DFT results

| crystal | space group | case | theory | remark | result |
|---|---|---|---|---|---|
| the reaction 3 IrF6(g) + 19/6 Si3H8(g) → Ir3Si5(s) + 9/2 SiF4(g) + 38/3 H2(g) | - | - | ωB97M-V with measured sublimation enthalpies and rev-vdW-DF2's formation energy of the solid | this method missed its lab check | ΔH_298K for the reaction -53.20 eV |
| Al(C2H5)Cl* → Al(C2H5)* + Cl* on the Al-terminated RuAl(100) surface | - | - | optB88-vdW//rev-vdW-DF2 | the same calculation in rev-vdW-DF2 missed its lab check | activation energy from the adsorbed reactant 0.55 eV |
| m-HfO2(001) on a-SiO2 | - | Hf atom (bonded to 6 O at 2.04 to 2.29 Å; 2.2 Å from the defect's centre; 1.4 Å into the monoclinic HfO2 from the interface) at an O vacancy (charge +1; spin moment 1 μB; 1.5 Å into the monoclinic HfO2 from the interface) in a stack | HSE06 ΔSCF | atoms' shifts narrowly missed their lab check; one small model of the interface; the mean of any spin-split line; the frozen core made Hf's shifts 21% too large in test molecules | Hf 4f core-level shift relative to the same atom in the defect-free structure -0.01 eV |
| polar Pca2₁ Hf0.5Zr0.5O2 containing Sc on 6.25% of cation sites together with compensating O-site vacancies on 1.56% of O sites | - | stress-free, one quasi-random Hf15Zr15Sc2O63 cell | r²SCAN+rVV10 | - | effective coordination number of scandium 6.2; average bond length l_av of Sc 2.137 Å; effective coordination number of hafnium 6.7; average bond length l_av of Hf 2.129 Å; effective coordination number of zirconium 6.7; average bond length l_av of Zr 2.141 Å |
| Ga-Zn-O in the amorphous phase (Ga:Zn at. ratio 1:1) | - | O atom (bonded to 2 Ga and 2 Zn; 2.71 Å from the defect) at an O vacancy holding one H (charge +1; as H on metal; the missing O was bonded to 2 Ga and 1 Zn; nearest metals Zn at 1.9 Å, Ga at 2.1 Å, Ga at 2.2 Å, Ga at 3.2 Å and Zn at 3.2 Å) | LAK on r²SCAN geometries | such values missed their lab check; a learned potential made the glass | NQCC C_Q for ¹⁷O -2.21 MHz |
| rhombohedral BaTiO3 | R3m | interstitial C | r²SCAN with HSE06 band edges | a lower state may be missing; a further charge may be stable | most positive stable charge state 4 e; lowest charge state that is stable -2 e |
| gas-phase ion-pair formation e⁻ + SnMe4 → SnMe3⁺ + CH3⁻ + e⁻ | - | - | CCSD(T)//ωB97X-D3(BJ) | not checked against measurements | thermodynamic threshold (T = 0 K) 9.32 eV |
| removal of one neutral fluorine atom from gaseous GeFBr3⁻ to leave GeBr3⁻ | - | - | ωB97M-V//ωB97X-D3(BJ) | not checked against measurements | dissociation energy at 0 K 3.28 eV |
| RP-phase Sr2TiO4 with 4 Ca_Sr per 4 f.u. | - | lowest arrangement found, stress-free, space group P-421m, the ideal Ruddlesden-Popper cell's axes a ≤ b, single domain at 0 K and fixed strain | LDA | the same calculation in r2SCAN+rVV10 missed its lab check | directionally averaged static relative permittivity ε_r 45.7; a-axis static dielectric constant 59.2; static dielectric tensor component ε_bb 59.2; static relative permittivity along the c axis 18.6 |
| amorphous InGaZnO4 of low density (5.24 g/cm³) | - | 24 Ga atoms, defect-free, quenched sample 6 | LAK on r²SCAN geometries | such values missed their lab check; a learned potential made the glass | average absolute nuclear quadrupole coupling constant C_Q of ⁷¹Ga across all sites 15.7 MHz; mean absolute ⁷¹Ga quadrupolar coupling constant C_Q over the 21 sites coordinated by 4 O atoms 16.3 MHz; mean absolute ⁷¹Ga quadrupolar coupling constant C_Q over the 3 sites coordinated by 5 O atoms 11.8 MHz |
| NH3-aided reaction of liquid water with Si(SiH3)3-F (a cluster model of silicon after a halogen etch) that breaks the Si-F bond | - | 3 further explicit waters, etchant at 1 mol/L, associative path | ωB97M-V/SMD//B3LYP-D4 | this method missed its lab check | in vacuo electronic energy contribution to the free energy of activation at 25 °C 2.1 kJ mol⁻¹; contribution of implicit solvation to the free energy of activation at 25 °C -40.3 kJ mol⁻¹; ΔZPE‡ at 25 °C 12.4 kJ mol⁻¹; thermal contribution to the activation enthalpy (excluding zero-point energy) at 25 °C -3.3 kJ mol⁻¹; entropy term (-TΔS) of the free energy barrier at 25 °C 62.4 kJ mol⁻¹ |
| (001)Si/Si3N4 structure | - | Si atom (bonded to 1 O at 1.61 Å and 3 N at 1.67 to 1.77 Å; bonded to the added O; 1.7 Å into the amorphous Si3N4 from the interface) at an N dangling bond (backed by two Si) with O in place of the N (charge 0; 0.6 Å into the amorphous Si3N4 from the interface) in a stack | HSE06 ΔSCF | atoms' shifts narrowly missed their lab check; one small model of the interface; the frozen core made Si's shifts 12% too large in test molecules | Si 2p core-level shift relative to the same atom in the defect-free structure 0.37 eV |
| amorphous indium gallium zinc oxide with an atomic ratio of In:Ga:Zn = 1:1:2 | - | In atom (with a share of the trapped electrons; neighbours O at 2.19, 2.19, 2.19 and 2.37 Å; nearest metal In at 2.86 Å; 2.92 Å from the defect) at an O vacancy holding one H (charge -1; as H on metal; the missing O was bonded to 1 In and 2 Zn; nearest metals Zn at 1.9 Å, Zn at 2.3 Å, Zn at 2.9 Å, In at 2.9 Å and Zn at 3.3 Å) | r²SCAN ΔSCF | not checked against measurements; a learned potential made the glass; it may ionize in a larger cell; metals trap two of the electrons, and in HSE06 such forms are almost never as stable as charge +1; includes a lasting rearrangement of the glass; without the cell's charged background, about 0.2 eV higher per unit of positive charge | In 3d core-level binding energy shift relative to the In average in the defect-free film -0.58 eV |
| gas-phase dissociative ionization e⁻ + SiCl3(NEt2) → SiCl3 + NEt2⁺ (rearranged) + 2 e⁻ | - | - | r²SCAN-D4//ωB97X-D3(BJ) | not checked against measurements | thermodynamic threshold (T = 0 K) 9.02 eV |
| gaseous RhBr(CO)2 | - | name: bromodicarbonylrhodium | PBE0-D3(BJ)//ωB97X-D3(BJ) | not checked against measurements | IP_vert 9.34 eV; IP_ad 9.11 eV; vertical electron affinity 1.82 eV; EA_ad 2.32 eV; VDE (anion) 2.83 eV |
| H interstitial in amorphous In-Ga-Zn-O (In:Ga:Zn = 2:1:3) | - | - | HSE06 | a learned potential made the glass; not checked against measurements; the RPA puts such levels lower in energy | σ[ε(+1/-1)] over sites (q = -1: hydride only) 0.17 eV |
| amorphous indium gallium zinc oxide with an atomic ratio of In:Ga:Zn = 1:4:1 | - | In atom (neighbours O at 2.01, 2.04, 2.16, 2.17 and 2.38 Å; nearest metal Ga at 3.00 Å; 2.17 Å from the defect) at an O vacancy (charge +1; the missing O was bonded to 1 In and 2 Ga; nearest metals Ga at 1.8 Å, Ga at 1.9 Å, In at 2.2 Å, Ga at 3.0 Å and Ga at 3.2 Å) | HSE06 on r²SCAN geometries | not checked against measurements; a learned potential made the glass; this method's Ga and In couplings were 30 to 70% too small in two measured radicals; the isotropic part lacks core polarization; this form is never the stable one in HSE06 | ¹¹⁵In Fermi contact hyperfine coupling 162 MHz; weakest principal hyperfine coupling to the indium-115 nucleus 153 MHz; ¹¹⁵In hyperfine interaction along the principal axis of second-strongest coupling 153 MHz; ¹¹⁵In HFCC (largest-magnitude principal component) 181 MHz |
| gas-phase reaction TaHI4 → TaI3 + HI | - | - | r²SCAN-D4//ωB97M-V | not checked against measurements; the saddle lies below the separated products; the products need a change of spin | enthalpy of activation at 298 K (one step) 211.1 kJ mol⁻¹ |
| SiO2 on Si(110) (model 2) | - | Si dangling bond (backed by three Si, a centre of the Pb family) near the interface, 1.2 Å into the Si from interface 1 | HISS | one site in one model; the same calculation in HSE06 failed its lab check | effective Hubbard correlation energy U of the defect at charge 0 1.16 eV |
| trimolybdenum silicide | No. 223 | off-center C on Mo's site | r²SCAN + defect scattering theory | not checked against measurements | dρ_0/dc (c → 0) 16.3 μΩ cm per at.% |
| Cl in place of one Al atom in the top plane of the Al/Co-terminated CoAl(110) surface | - | Cl relaxes off the site | rev-vdW-DF2 | - | Cl height above the topmost atoms of the clean surface 1.45 Å; Cl offset from the lattice site 1.94 Å; shortest Cl–Co distance 2.22 Å; QTAIM charge of Cl -0.49 e; max. host atom displacement 0.16 Å |
| Pd5Ti3 | No. 123 | r2SCAN structure | LAK | the lattice has imaginary phonons at 295 K in one or more functionals | v_F (Fermi-surface average) 4.09 ×10⁵ m/s |
| polar Pca2₁ ZrO2 containing Gd on 6.25% of cation sites together with compensating O-site vacancies on 1.56% of O sites | - | (001) film at -2% biaxial strain, one quasi-random Zr30Gd2O63 cell | LDA | not checked against measurements | unit-cell edge length a 5.111 Å; b-axis lattice constant 4.942 Å; lattice parameter c 5.140 Å |
| gas-phase dissociative ionization e⁻ + SiEt2Cl2 → SiEt2Cl + Cl⁺ + 2 e⁻ | - | - | CCSD(T)//ωB97X-D3(BJ) | not checked against measurements | thermodynamic threshold (T = 0 K) 17.85 eV |
| Cu2ScSi2 | No. 139 | r2SCAN structure | LAK + Boltzmann transport with a constant mean free path | the same calculation in r2SCAN missed its lab check | ordinary Hall coefficient for B ∥ a and ω_cτ ≪ 1 at 295 K (R_H < 0 for electrons) 1.91 ×10⁻¹⁰ m³/C; normal Hall coefficient at 295 K in a weak magnetic field parallel to c (negative for n-type conduction) 1.04 ×10⁻¹⁰ m³/C; ordinary ⟨R_H⟩ (295 K, B → 0, orientation average) 1.62 ×10⁻¹⁰ m³/C |
| the aqueous conversion of [Bi(OH)2(H2O)4]⁺ (roughly octahedral, singlet) to [Bi(OH)2(H2O)3]⁺ (square pyramidal, singlet) | - | balanced by liquid water | LC-ωPBE-D3(BJ)/SMD//B3LYP-D4 with no outer waters | not checked against measurements | ΔG° at 25 °C -15.1 kJ mol⁻¹ |
| fluorite-type CoSi2(111)/O (3.3 nm⁻²)/CoSi2(111) junction with both leads Si-terminated | - | listed from the bottom up, close-packed rows parallel, the two leads aligned | r2SCAN | an idealized interface; a lower structure may exist | net charge per unit area of the O from Bader analysis -5.5 e/nm² |
| transition state for gas-phase ligand exchange between SiHCl3 and AlCl3 to give SiCl4 and AlHCl2 | - | singlet path | ωB97X-D3(BJ) | - | r_Al–H (forming bond) 1.69 Å; Mayer bond order (MBO) of the Al–H bond being formed 0.40 |
| bare ruthenium(0001) | - | reaction Hf(MeCp)2Me(OMe) → Hf(MeCp)2(OMe)* + Me* (Hf(MeCp)2Me(OMe) = methoxo(methyl)bis(methylcyclopentadienyl)hafnium) at a full inhibitor layer of butylphosphonic acid (bound by BuPO3H2 → PC4H10O3* + ½ H2; 5.7 per nm²), less one molecule per cell,, 1.57 nm² cell, gas at 10 Pa | transition-state theory on r²SCAN+rVV10 | not checked against measurements; a surface atom is drawn up, over an unknown barrier; from a constrained structure, not a true saddle; the reference layer relaxed to a lower form; with estimated vibrations | lg(A/s⁻¹) for the forward reaction of the adsorbed reactant, T = 250 °C 10.4; decadic logarithm of the rate coefficient in s⁻¹ for reaction out of the adsorbed state at 250 °C -61.8 |
| In on Se's site in free-standing monolayer InSe | - | - | HSE06 | a further charge may be stable | favored charge state with the Fermi energy at the gap centre 0.00 e; maximum stable charge state 1 e; stable charge state, min. -1 e |
| the reaction MoF6(g) + 7 SiH2I2(g) → MoSi2(s) + 3/2 SiF4(g) + 7/2 SiI4(g) + 7 H2(g) | - | - | RPBE//rev-vdW-DF2 | this method missed its lab check, putting depositions too far uphill | electronic contribution to the reaction energy -6.75 eV; free energy change of the reaction at 200 °C, 1 bar of each gas -8.24 eV; free energy change of the reaction at 300 °C, 1 bar of each gas -8.51 eV; free energy change of the reaction at 400 °C, 1 bar of each gas -8.79 eV |
| adlayer of dmap on Cu(111) | - | 1.41 nm² cell, dmap: 1-dimethylamino-2-propoxide | RPBE//rev-vdW-DF2 | not checked against measurements; the surface itself rearranges; a forced packing, past saturation | average formation energy per adsorbate at a coverage of 5.7 nm⁻², relative to gas-phase CH4, H2O, NH3 and H2 8.77 eV |